DFT results

trigonal RuAgTeO₆ in P-31c, temperature: 300 K by r2SCAN meta-GGA → lattice contribution to the thermal conductivity along a within one grain of size 100 nm 5.9 W/(m K), b-axis lattice thermal conductivity of a single 100 nm grain 5.9 W/(m K), intragranular κ_lat along the c axis (grain size 100 nm) 1.4 W/(m K)
triclinic Na₂AlSi₃O₉H in P-1 by r2SCAN meta-GGA → specific heat c_v at 298 K 0.824 kJ/(kg K)
tetragonal scandium titanium nitride (Sc₄TiN₄) in I4/m by r2SCAN meta-GGA → average on-site harmonic force constant for scandium 228 N/m, average on-site harmonic force constant for titanium 178 N/m, average on-site harmonic force constant for nitrogen 190 N/m
tetragonal yttrium nickel phosphide (YNi₂P₂) in I4/mmm by r2SCAN meta-GGA → plasma energy ħω_p 4.2 eV, Fermi-surface rms of the electron group velocity 0.54 ×10⁶ m/s, density of states at the Fermi level for both spins 0.32 per eV per atom, total e–ph coupling constant 0.28, transport electron-phonon coupling constant 0.31, median phonon energy weighted by α_tr²F(ω)/ω 19 meV